Compound	Symmetry	Method	Electron-phonon mass enhancement parameter λ
dimolybdenum boride (Mo$_2$B)	I4/m	linear response in PBEsol	0.77